Q: What does r2SCAN+rVV10 give for initially bare Ag(111), after adsorbing 10.4 I per nm² (0.86 nm² cell) (remark: a rebuilt layer, which a real surface needn't reach; from a provisional projection)?
A: The average ICOHP per intact Ag–Ag back bond before the surface is modified, for a lifted surface Ag that goes on to bind 4 added I is -0.67 eV and the ICOHP averaged over the remaining back bonds to Ag after the modification step, for a lifted surface Ag bonded to 4 of the added I atoms is -0.44 eV.